Computed values

| Formula | Symmetry | System | Method | Result |
|---|---|---|---|---|
| intermetallic BaAgAl₃ | I4mm | - | PET-OMat-S (machine-learned potential) | shear modulus (Hill average) 27.55 GPa; Young's modulus (Hill average) 69.78 GPa; elastic constant C11 85.55 GPa; elastic constant C12 20.60 GPa; elastic constant C13 41.33 GPa; elastic constant C33 70.45 GPa |
| Lu₂S₂Te | Immm | - | PET-OMat-S (machine-learned potential) | shear modulus (Hill average) 26.26 GPa; Young's modulus (Hill average) 66.95 GPa; Poisson's ratio (Hill average) 0.275; longitudinal speed of sound in a polycrystal 3.656 km/s; transverse speed of sound in a polycrystal 2.038 km/s; elastic Debye temperature 221.3 K |
| ZnBeSi₂As₄ | I-42m | - | MACE-MPA-0 (machine-learned potential) | shear modulus (Hill average) 37.09 GPa; Young's modulus (Hill average) 95.75 GPa; elastic constant C11 108.5 GPa; elastic constant C12 58.85 GPa; elastic constant C13 60.06 GPa; elastic constant C33 111.0 GPa |
| BaLaKS₃ (barium lanthanum potassium sulfide) | Cmcm | on the lattice of BaLaAgS3 | PBEsol | shear modulus (Hill average) 17.60 GPa; Young's modulus (Hill average) 47.54 GPa; Poisson's ratio (Hill average) 0.350; longitudinal speed of sound in a polycrystal 4.105 km/s; transverse speed of sound in a polycrystal 1.970 km/s |
| MgRh₂S₄ (magnesium rhodium sulfide) | Fd-3m | on the lattice of MnRh2S4 | vdW-DF2 | shear modulus (Hill average) 33.35 GPa; Young's modulus (Hill average) 89.95 GPa; elastic constant C11 129.6 GPa; elastic constant C12 83.61 GPa; elastic constant C44 42.81 GPa |
| KBiHf₂O₆ (potassium bismuth hafnium oxide) | R3 | - | r2SCAN | shear modulus (Hill average) 77.81 GPa; Young's modulus (Hill average) 190.1 GPa; elastic constant C11 238.0 GPa; elastic constant C12 80.92 GPa; elastic constant C13 52.84 GPa |
| intermetallic Hf₂Cr₃Fe | R-3m | - | MACE-MPA-0 (machine-learned potential) | shear modulus (Hill average) 70.25 GPa; Young's modulus (Hill average) 186.5 GPa; elastic constant C11 257.5 GPa; elastic constant C12 136.4 GPa; elastic constant C13 123.7 GPa; elastic constant C33 344.4 GPa |
| SrLiP (strontium lithium phosphide) | P6₃/mmc | on the lattice of SrLiAs | r2SCAN | shear modulus (Hill average) 32.80 GPa; Young's modulus (Hill average) 75.29 GPa; elastic constant C11 85.55 GPa; elastic constant C12 15.06 GPa; elastic constant C13 14.32 GPa |
| Ba₅Sb₂OSe | P4/mmm | - | r2SCAN | shear modulus (Hill average) 21.91 GPa; Young's modulus (Hill average) 54.81 GPa; elastic constant C11 70.82 GPa; elastic constant C12 19.47 GPa; elastic constant C13 20.12 GPa |
| K₂PdS₂ (potassium palladium sulfide) | Immm | - | PET-OMAD-S (machine-learned potential) | shear modulus (Hill average) 18.98 GPa; Young's modulus (Hill average) 48.34 GPa; Poisson's ratio (Hill average) 0.273; longitudinal speed of sound in a polycrystal 4.162 km/s; transverse speed of sound in a polycrystal 2.325 km/s; elastic Debye temperature 268.9 K |
| MgHg₂ZnTe₄ (magnesium mercury zinc telluride) | P-4m2 | - | PET-MAD-S 1.6+D3(BJ) (machine-learned potential) | shear modulus (Hill average) 14.86 GPa; Young's modulus (Hill average) 39.95 GPa; elastic constant C11 66.34 GPa; elastic constant C12 23.87 GPa; elastic constant C13 37.10 GPa; elastic constant C33 55.84 GPa |
| SrLa₂SnO₆ (strontium lanthanum tin oxide) | R-3 | - | SevenNet-l3i5 (machine-learned potential) | shear modulus (Hill average) 46.81 GPa; Young's modulus (Hill average) 119.6 GPa; elastic constant C11 184.1 GPa; elastic constant C12 78.27 GPa; elastic constant C13 40.06 GPa; elastic constant C33 138.9 GPa |